Computed values

iridarsenite (As₂Ir); a search for surface states (r²SCAN+rVV10) (remark: may differ on a face or cut of like energy); calculated intrusion of empty surface bands into the bulk gap 0.59 eV; calculated extension of filled surface states into the gap from the valence band edge 0.00 eV; calculated total in-gap energy width of surface states 0.59 eV
InV3O9 (P21/m); a search for surface states (r²SCAN) (remark: the crystal distorts in a learned potential); calculated intrusion of empty surface bands into the bulk gap 0.00 eV; calculated extension of filled surface states into the gap from the valence band edge 0.06 eV; calculated total in-gap energy width of surface states 0.06 eV
CuN₃ (I4₁/amd); a search for surface states (r²SCAN+rVV10); calculated intrusion of empty surface bands into the bulk gap 0.00 eV; calculated extension of filled surface states into the gap from the valence band edge 0.07 eV; calculated total in-gap energy width of surface states 0.07 eV
CuInTeS (I212121); a search for surface states (r²SCAN) (remark: may differ on a face or cut of like energy; a narrow gap among heavy atoms, without spin-orbit coupling); calculated intrusion of empty surface bands into the bulk gap 0.00 eV; calculated extension of filled surface states into the gap from the valence band edge 0.00 eV; calculated total in-gap energy width of surface states 0.00 eV
Mg₃NSb (Pm3̄m); a search for surface states (r²SCAN) (remark: may differ on a face or cut of like energy); calculated intrusion of empty surface bands into the bulk gap 0.02 eV; calculated extension of filled surface states into the gap from the valence band edge 0.00 eV; calculated total in-gap energy width of surface states 0.02 eV
InPSeZn (R3m); a search for surface states (r²SCAN+rVV10); calculated intrusion of empty surface bands into the bulk gap 0.00 eV; calculated extension of filled surface states into the gap from the valence band edge 0.00 eV; calculated total in-gap energy width of surface states 0.00 eV
Cd₂GeO₄ (Pnma); a search for surface states (r²SCAN); calculated intrusion of empty surface bands into the bulk gap 0.01 eV; calculated extension of filled surface states into the gap from the valence band edge 0.05 eV; calculated total in-gap energy width of surface states 0.06 eV
chalcopyrite ZnSnP2 (I-42d); a search for surface states (r²SCAN) (remark: may differ on a face or cut of like energy); calculated intrusion of empty surface bands into the bulk gap 0.41 eV; calculated extension of filled surface states into the gap from the valence band edge 0.00 eV; calculated total in-gap energy width of surface states 0.41 eV
GaGeSe (R-3m); a search for surface states (r²SCAN); calculated intrusion of empty surface bands into the bulk gap 0.00 eV; calculated extension of filled surface states into the gap from the valence band edge 0.00 eV; calculated total in-gap energy width of surface states 0.00 eV
Cu2CdGeTe2S2 (C2); a search for surface states (r²SCAN) (remark: a narrow gap among heavy atoms, without spin-orbit coupling); calculated intrusion of empty surface bands into the bulk gap 0.00 eV; calculated extension of filled surface states into the gap from the valence band edge 0.00 eV; calculated total in-gap energy width of surface states 0.00 eV
P₂Se₆Sn₂ (P2₁/c); a search for surface states (r²SCAN+rVV10); calculated intrusion of empty surface bands into the bulk gap 0.00 eV; calculated extension of filled surface states into the gap from the valence band edge 0.00 eV; calculated total in-gap energy width of surface states 0.00 eV
STeTl (P1); a search for surface states (r²SCAN+rVV10); calculated intrusion of empty surface bands into the bulk gap 0.00 eV; calculated extension of filled surface states into the gap from the valence band edge 0.00 eV; calculated total in-gap energy width of surface states 0.00 eV
γ-Ca2SiO4 (Pnma); a search for surface states (r²SCAN); calculated intrusion of empty surface bands into the bulk gap 0.90 eV; calculated extension of filled surface states into the gap from the valence band edge 0.26 eV; calculated total in-gap energy width of surface states 1.15 eV
Ba₄In₆O₁₃ (Iba2); a search for surface states (r²SCAN) (remark: may differ on a face or cut of like energy); calculated intrusion of empty surface bands into the bulk gap 0.00 eV; calculated extension of filled surface states into the gap from the valence band edge 0.00 eV; calculated total in-gap energy width of surface states 0.00 eV
BaCdFP (P4/nmm); a search for surface states (r²SCAN+rVV10); calculated intrusion of empty surface bands into the bulk gap 0.00 eV; calculated extension of filled surface states into the gap from the valence band edge 0.15 eV; calculated total in-gap energy width of surface states 0.15 eV
Ag2SiTe2Se (Cmc21); a search for surface states (r²SCAN+rVV10); calculated intrusion of empty surface bands into the bulk gap 0.00 eV; calculated extension of filled surface states into the gap from the valence band edge 0.00 eV; calculated total in-gap energy width of surface states 0.00 eV
Cd₂MgSe₄Zn (I4̄); a search for surface states (r²SCAN) (remark: may differ on a face or cut of like energy); calculated intrusion of empty surface bands into the bulk gap 0.00 eV; calculated extension of filled surface states into the gap from the valence band edge 0.00 eV; calculated total in-gap energy width of surface states 0.00 eV
Ga4SnSb2Te (I-42m); a search for surface states (r²SCAN+rVV10) (remark: may differ on a face or cut of like energy; a narrow gap among heavy atoms, without spin-orbit coupling); calculated intrusion of empty surface bands into the bulk gap 0.00 eV; calculated extension of filled surface states into the gap from the valence band edge 0.00 eV; calculated total in-gap energy width of surface states 0.00 eV
Zn3BeSe4 (I-42m); a search for surface states (r²SCAN) (remark: may differ on a face or cut of like energy); calculated intrusion of empty surface bands into the bulk gap 0.00 eV; calculated extension of filled surface states into the gap from the valence band edge 0.01 eV; calculated total in-gap energy width of surface states 0.01 eV
Ag₃PS₄ (Pmn2₁); a search for surface states (r²SCAN) (remark: may differ on a face or cut of like energy); calculated intrusion of empty surface bands into the bulk gap 0.00 eV; calculated extension of filled surface states into the gap from the valence band edge 0.00 eV; calculated total in-gap energy width of surface states 0.00 eV
sulvanite Cu₃NbSe₄; a search for surface states (r²SCAN); calculated intrusion of empty surface bands into the bulk gap 0.12 eV; calculated extension of filled surface states into the gap from the valence band edge 0.00 eV; calculated total in-gap energy width of surface states 0.12 eV
chalcopyrite As₂MgSn; a search for surface states (r²SCAN) (remark: may differ on a face or cut of like energy); calculated intrusion of empty surface bands into the bulk gap 0.00 eV; calculated extension of filled surface states into the gap from the valence band edge 0.00 eV; calculated total in-gap energy width of surface states 0.00 eV
Cu2HgSiSeS3 (Cm); a search for surface states (r²SCAN) (remark: may differ on a face or cut of like energy); calculated intrusion of empty surface bands into the bulk gap 0.00 eV; calculated extension of filled surface states into the gap from the valence band edge 0.03 eV; calculated total in-gap energy width of surface states 0.03 eV
O₇Sn₂Sr₃ (Cmcm); a search for surface states (r²SCAN) (remark: the crystal distorts in a learned potential); calculated intrusion of empty surface bands into the bulk gap 0.00 eV; calculated extension of filled surface states into the gap from the valence band edge 0.16 eV; calculated total in-gap energy width of surface states 0.16 eV